Formula & Space group & Case & Method & Remark & Magnetic moment per atom [μB per atom] & observed \\
\hline
tetragonal Ag2Ni5 & I4/mmm, tetragonal & - & r2SCAN & - & 0.5 & - \\
trigonal La3TiAl2O9 & P-3m1, trigonal & under 12 GPa & r2SCAN & - & 0.1 & - \\
tetragonal Cs2VI5Br & I4mm, tetragonal & - & MGGAC & - & 0.1 & - \\
Os2Fe4GaSn & Amm2 & +1.2% biaxial strain in the (010) plane & LDA & - & 1.1 & - \\
tetragonal Co3Si2 & P4/mmm, tetragonal & - & r2SCAN & - & 0.6 & - \\
tetragonal LaMnO3 & P4/mbm, tetragonal & - & r²SCAN+rVV10 & - & 0.8 & - \\
monoclinic Fe2Te3O12 & P2_1/c, monoclinic & - & PBEsol & not the ground state & 0.6 & - \\
RuAgF6 & P-31c & - & B1WC & - & 0.4 & - \\
trigonal VSn4Se10 & P-3m1, trigonal & - & BEEF-vdW & - & 0.1 & - \\
MnFe4Pt4Ni & P4mm & - & MS1 & - & 1.8 & - \\
tetragonal VRu4Ge3 & I4/mmm, tetragonal & - & PBEsol & - & 0.1 & - \\
trigonal U2N2S & P-3m1, trigonal & - & PBEsol+SOC & - & 0.4 & - \\
trigonal NaCuMnTeSe & P3m1, trigonal & - & HSE06 & - & 1.0 & - \\
rhombohedral FeCuO3 & R-3, rhombohedral & - & r2SCAN & - & 0.0 & - \\
rock-salt NiO & - & (001) biaxial strain, ε = -0.8% & PBEsol & not the ground state & 0.5 & - \\
rhombohedral Mn3Pt2Fe3 & R-3m, rhombohedral & - & MS0 & not the ground state; doubtful: the run may have ended in a false, metastable or unconverged electronic or spin state & 2.3 & - \\
cubic RhNi7 & Fm-3m, cubic & -2.4% biaxial strain in (001), no Poisson relaxation & v2-sregTM & - & 0.7 & - \\
Mg6Co2Ag & P-3m1 & - & MS2 & - & 0.3 & - \\
tetragonal Ru3CoPtNi & P4mm, tetragonal & fixed Fe3CoPtNi cell & PBEsol & - & 0.2 & - \\
rhombohedral SrVF6 & R-3m, rhombohedral & collinear AFM, moments changing sign from one (10-10) plane to the next & r2SCAN & - & 0.0 & - \\
monoclinic MoPt4Se10 & C2/m, monoclinic & - & rev-vdW-DF2 & - & 0.1 & - \\
hexagonal PrNiGe & P6_3/mmc, hexagonal & - & PBEsol & - & 0.6 & - \\
tetragonal FeIr2Al4 & I4/mmm, tetragonal & fixed FeCo2Al4 cell & PBEsol & - & 0.0 & - \\
spinel CoFe2O4 & Fd-3m, cubic & under 6 GPa & r2SCAN & doubtful: two programs disagree under PBEsol & 1.9 & CoFe2O4 (spinel, Fd-3m) at ambient pressure: saturation moment per atom 0.529 μB (0 K) \\
MnRhPdGa & F-43m & - & PBEsol+SOC & - & 1.1 & - \\
trigonal Ti3VS6Se2 & P3m1, trigonal & fixed W3VS6Se2 cell & rVV10 & - & 0.1 & - \\
tetragonal Mo2FeB2 & P4/mbm, tetragonal & (110) biaxial strain, ε = +0.8% & r2SCAN & - & 0.5 & - \\
tetragonal Na2MoOCl5 & I4mm, tetragonal & - & r2SCAN & - & 0.1 & - \\
C20H16Br4FeS8Se8 & P-1 & - & r²SCAN+D3(BJ) & - & 0.1 & - \\
Ru2Co3Ga & Cmmm & - & r2SCAN & - & 0.8 & - \\
orthorhombic Ni3Ag5 & Cmmm, orthorhombic & magnetic ordering: ferromagnetic & WC & doubtful & 0.1 & - \\
triclinic CuZn2P2O8 & P-1, triclinic & (100) biaxial strain, ε = -1.2% & PBEsol & - & 0.1 & - \\